Computed values

Au(100) + 3.0 S/nm² (adsorbed on the bare surface), in-plane supercell area: 1.34 nm2
functional: r2SCAN+rVV10
remark: from a provisional projection
mean S-Au ICOHP (added S bonded to 4 Au): -1.84 eV
mean S-Au bond order ICOBI (added S bonded to 4 Au): 0.31